Simulation summary

- beta-ZrF4 (-111), reaction Zr(NMe2)* + F* + HNMe2(g) → Zr(NMe2)2* + HF(g) at a top Zr atom (originally bonded to 6 F), cell area 1.80 nm²: rev-vdW-DF2//r²SCAN+rVV10 (remark: not checked against measurements; a state may be metastable) reaction energy of the ligand's uptake 1.24 eV
- β-ZrF4(100) with one ZrF4 adunit, reaction Zr(dmae)2* + F* + Hdmae(g) → Zr(dmae)3* + HF(g) (dmae = 2-dimethylaminoethoxide) at the added Zr atom (originally bonded to 6 F), cell area 1.54 nm²: ωB97M-V//r²SCAN+rVV10 (remark: not checked against measurements) reaction energy of the ligand's uptake -0.29 eV
- GaF3(01-12) at its fivefold site, reaction Ga(SCH3)* + F* + CH3SH(g) → Ga(SCH3)2* + HF(g) at a top Ga atom (originally bonded to 5 F), 2.01 nm² cell: HSE06-D3(BJ)//r²SCAN+rVV10 (remark: not checked against measurements; a state may be metastable) reaction energy of the ligand's uptake -0.18 eV
- (110)-oriented rutile GeO2 with a bare surface, reaction Ge(hfac)* + Hhfac(g) → Ge(hfac)2* + H* (on O) at a top Ge atom (originally bonded to 5 O), cell area 1.43 nm²: ωB97M-V//r²SCAN+rVV10 (remark: not checked against measurements; a state may be metastable; sensitive to the slab's thickness) reaction energy of the ligand's uptake 0.36 eV
- (111) surface of SrF2, reaction Sr(HCOO)* + F* + HCOOH(g) → Sr(HCOO)2* + HF(g) at a top Sr atom (originally bonded to 7 F), cell area 1.29 nm²: RPBE//r²SCAN+rVV10 (remark: not checked against measurements) reaction energy of the ligand's uptake 0.47 eV
- ZnF2(101), reaction Zn(CH3)* + F* + Al(CH3)3(g) → Zn(CH3)2* + AlF(CH3)2(g) at a top Zn atom (originally bonded to 5 F), 1.32 nm² cell: RPBE//r²SCAN+rVV10 (remark: not checked against measurements; a state may be metastable) reaction energy of the ligand's uptake -0.04 eV
- fluorinated monoclinic ZrO2(-111) surface at a F coverage of 18.0 nm⁻², reaction Zr(hfac)* + F* + Hhfac(g) → Zr(hfac)2* + HF(g) at a top Zr atom (originally bonded to 6 F; already out on the surface, 6.4 Å from its lattice site), reconstructed surface, 1.33 nm² cell: HSE06-D3(BJ)//r²SCAN+rVV10 (remark: not checked against measurements; crowded by its periodic images; the last uptake includes an O atom's return to its site; the surface has many rebuilt forms, and lower ones may exist; the surface is metastable, as it has a lower form) reaction energy of the ligand's uptake -0.83 eV
- 5-fold site of α-AlF3(01-12), reaction Al* + DME(g) → Al(DME)* (DME = 1,2-dimethoxyethane) at a top Al atom (originally bonded to 5 F), cell area 1.92 nm²: RPBE//r²SCAN+rVV10 (remark: not checked against measurements) reaction energy of the ligand's uptake -0.50 eV